Computed values

crystal & space group & system & theory & remark & result \\
\hline
zinc-blende indium arsenide & - & Fe atom occupying an In lattice site & r²SCAN+rVV10 & - & unpaired electrons (charge 0) 5; local moment on the Fe atom (charge 0, in its PAW sphere) 3.58 μB \\
ordered In0.125Al0.875N & Cm & Cr atom occupying an In lattice site, chemically ordered alloy & DFT-r2SCAN & - & unpaired electrons (charge +3) 0.0; unpaired electrons (charge +2) 1; unpaired electrons (charge +1) 2; unpaired electrons (charge 0) 3; unpaired electrons (charge -1) 4; local moment on the Cr atom (charge +2, in its PAW sphere) 1.04 μB \\
4H-silicon carbide & P63mc & Ca atom occupying a Si lattice site, 2a site, CN = 4 (C), d_avg = 1.88 Å & DFT-r2SCAN & the spin is unsure & unpaired electrons (charge +1) 3; unpaired electrons (charge 0) 2; unpaired electrons (charge -1) 1; unpaired electrons (charge -2) 0.0; local moment on the Ca atom (charge +1, in its PAW sphere) 0.21 μB; local moment on the Ca atom (charge 0, in its PAW sphere) 0.13 μB \\
ordered Hf0.5Zr0.5O2 & P21 & N interstitial defect, chemically ordered alloy & DFT-r2SCAN & the spin is unsure; a lower state may be missing & unpaired electrons (charge +3) 0.0; unpaired electrons (charge +1) 0.0; unpaired electrons (charge 0) 1; unpaired electrons (charge -1) 0.0; unpaired electrons (charge -3) 0.0; local moment on the N atom (charge 0, in its PAW sphere) 0.49 μB \\
rutile SnO2 & P42/mnm & interstitial N & DFT-r2SCAN & the spin is unsure; a lower state may be missing & unpaired electrons (charge +3) 0.0; unpaired electrons (charge +2) 1; unpaired electrons (charge +1) 0.0; unpaired electrons (charge 0) 1; local moment on the N atom (charge +2, in its PAW sphere) 0.47 μB; local moment on the N atom (charge 0, in its PAW sphere) 0.49 μB \\
ZrO2 & P42/nmc & Cr on Zr's site & DFT-r2SCAN & a lower state may be missing & unpaired electrons (charge -4) 4 \\
silicon carbodiimide nitride & Aea2 & P atom occupying a N lattice site, substitutional site 8b, coordination number 1 with C ligands, mean bond length at the site 1.21 Å & DFT-r2SCAN & - & unpaired electrons (charge +2) 0.0; unpaired electrons (charge +1) 1; unpaired electrons (charge 0) 0.0; local moment on the P atom (charge +1, in its PAW sphere) 0.30 μB \\
zinc-blende InP & F-43m & Ni on In's site & r²SCAN+rVV10 & - & unpaired electrons (charge 0) 3; unpaired electrons (charge -1) 2; local moment on the Ni atom (charge 0, in its PAW sphere) 1.26 μB; local moment on the Ni atom (charge -1, in its PAW sphere) 1.17 μB \\
wurtzite CdS & P63mc & interstitial Co & r²SCAN+rVV10 & a lower state may be missing & unpaired electrons (charge +2) 3; unpaired electrons (charge +1) 2; local moment on the Co atom (charge +2, in its PAW sphere) 2.36 μB; local moment on the Co atom (charge +1, in its PAW sphere) 1.87 μB \\
2H-MoTe2 & P63/mmc & In on Mo's site & r²SCAN+rVV10 & the spin is unsure & unpaired electrons (charge +1) 2; unpaired electrons (charge -2) 1; local moment on the In atom (charge +1, in its PAW sphere) -0.01 μB; local moment on the In atom (charge -2, in its PAW sphere) 0.00 μB \\
α-silicon nitride & - & C atom occupying a Si lattice site, 6c Wyckoff site, 4 N neighbors, mean distance 1.74 Å & DFT-r2SCAN & - & unpaired electrons (charge 0) 0.0; unpaired electrons (charge -1) 1; unpaired electrons (charge -2) 0.0; local moment on the C atom (charge -1, in its PAW sphere) 0.47 μB \\
YAl3N4 & Cm & Hf atom occupying an Y lattice site, chemically ordered alloy & DFT-r2SCAN & - & unpaired electrons (charge +1) 0.0; unpaired electrons (charge 0) 1 \\
sellaite (magnesium fluoride) & - & P interstitial defect & DFT-r2SCAN & the spin is unsure; a lower state may be missing & unpaired electrons (charge +5) 0.0; unpaired electrons (charge +3) 0.0; unpaired electrons (charge +2) 1; unpaired electrons (charge +1) 0.0; unpaired electrons (charge 0) 1; unpaired electrons (charge -1) 0.0 \\
B-tantalum pentoxide & C2/c & K atom occupying a Ta lattice site & DFT-r2SCAN & the spin is unsure & unpaired electrons (charge +2) 0.0; unpaired electrons (charge +1) 1; unpaired electrons (charge -1) 1; unpaired electrons (charge -2) 0.0; unpaired electrons (charge -4) 0.0 \\
zinc-blende Ge0.5Si0.5 & - & Hf atom occupying a Si lattice site & DFT-r2SCAN & - & unpaired electrons (charge +1) 1; unpaired electrons (charge 0) 0.0; local moment on the Hf atom (charge +1, in its PAW sphere) 0.13 μB \\
cubic BAs & F-43m & Mg on B's site & DFT-r2SCAN & - & unpaired electrons (charge 0) 1; unpaired electrons (charge -1) 0.0 \\
zinc-blende GaP & F-43m & Hf on Ga's site & DFT-r2SCAN & the spin is unsure & unpaired electrons (charge +1) 0.0; unpaired electrons (charge 0) 1; unpaired electrons (charge -1) 2; local moment on the Hf atom (charge -1, in its PAW sphere) 0.74 μB \\
ordered Sc0.125Al0.875N & Cm & Ag atom occupying a Sc lattice site, chemically ordered alloy & DFT-r2SCAN & the spin is unsure & unpaired electrons (charge +2) 2; unpaired electrons (charge +1) 3; unpaired electrons (charge 0) 2; unpaired electrons (charge -1) 1; unpaired electrons (charge -2) 0.0; local moment on the Ag atom (charge +2, in its PAW sphere) 0.36 μB \\
AlSb & F-43m & interstitial Cu & r²SCAN+rVV10 & a lower state may be missing & unpaired electrons (charge +1) 0.0; unpaired electrons (charge 0) 1 \\
ordered Ga0.125Al0.875N & Cm & Co interstitial defect, chemically ordered alloy & DFT-r2SCAN & a lower state may be missing & unpaired electrons (charge +3) 0.0; unpaired electrons (charge +1) 2; unpaired electrons (charge 0) 1; unpaired electrons (charge -1) 0.0; local moment on the Co atom (charge +1, in its PAW sphere) 1.75 μB; local moment on the Co atom (charge 0, in its PAW sphere) 0.92 μB \\
HfO2 & Pca21 & Mo on Hf's site & DFT-r2SCAN & the spin is unsure & unpaired electrons (charge +2) 0.0; unpaired electrons (charge +1) 1; unpaired electrons (charge 0) 2; unpaired electrons (charge -1) 3; unpaired electrons (charge -2) 2; unpaired electrons (charge -3) 1 \\
anosovite-type tantalum(V) nitride & - & Mg atom occupying a Ta lattice site, 8f Wyckoff site, 6 N neighbours, mean distance 2.09 Å & DFT-r2SCAN & - & unpaired electrons (charge +1) 0.0; unpaired electrons (charge 0) 1; unpaired electrons (charge -1) 0.0; unpaired electrons (charge -3) 0.0 \\
As2Se3 & C2/m & interstitial N & r²SCAN+rVV10 & a lower state may be missing; the spin is unsure & unpaired electrons (charge +3) 0.0; unpaired electrons (charge +1) 0.0; unpaired electrons (charge 0) 1; unpaired electrons (charge -1) 0.0 \\
bixbyite In2O3 & Ia-3 & Mn on In's site, on the 24d site with 6 O neighbours at a mean 2.19 Å & DFT-r2SCAN & - & unpaired electrons (charge +2) 2; local moment on the Mn atom (charge +2, in its PAW sphere) 2.37 μB \\
wurtzite zinc oxide & - & Cl interstitial defect & DFT-r2SCAN & the spin is unsure; a lower state may be missing & unpaired electrons (charge +1) 0.0; unpaired electrons (charge 0) 1; unpaired electrons (charge -1) 0.0; local moment on the Cl atom (charge 0, in its PAW sphere) 0.22 μB \\
rhombohedral yttrium oxyfluoride & R-3m & Hf atom occupying an Y lattice site & DFT-r2SCAN & the spin is unsure & unpaired electrons (charge +1) 0.0; unpaired electrons (charge 0) 1; unpaired electrons (charge -1) 0.0 \\
tetragonal lead titanate & - & Y atom occupying a Ti lattice site & DFT-r2SCAN & - & unpaired electrons (charge 0) 1; unpaired electrons (charge -1) 0.0 \\
zinc-blende aluminum arsenide & F-43m & C interstitial defect & DFT-r2SCAN & the spin is unsure; a lower state may be missing & unpaired electrons (charge +1) 1; unpaired electrons (charge 0) 2; unpaired electrons (charge -1) 1; unpaired electrons (charge -2) 0.0; local moment on the C atom (charge +1, in its PAW sphere) 0.38 μB; local moment on the C atom (charge 0, in its PAW sphere) 0.47 μB \\
GeSi3 & P-4m2 & Te on Ge's site, an ordered alloy & DFT-r2SCAN & - & unpaired electrons (charge +2) 0.0; unpaired electrons (charge +1) 1; unpaired electrons (charge 0) 0.0; local moment on the Te atom (charge +1, in its PAW sphere) 0.02 μB \\
2H-MoS2 & P63/mmc & interstitial Si & r²SCAN+rVV10 & the spin is unsure; a lower state may be missing & unpaired electrons (charge +2) 0.0; unpaired electrons (charge +1) 1; unpaired electrons (charge -2) 0.0; local moment on the Si atom (charge +1, in its PAW sphere) 0.08 μB \\
cubic yttrium oxide & - & Pd interstitial defect & DFT-r2SCAN & the spin is unsure; a lower state may be missing & unpaired electrons (charge +4) 0.0; unpaired electrons (charge +3) 1; unpaired electrons (charge +1) 1; unpaired electrons (charge 0) 0.0; unpaired electrons (charge -2) 0.0; unpaired electrons (charge -3) 1 \\
zircon-type hafnium silicate & - & Zn atom occupying a Hf lattice site & DFT-r2SCAN & - & unpaired electrons (charge 0) 0.0; unpaired electrons (charge -1) 1; unpaired electrons (charge -2) 0.0 \\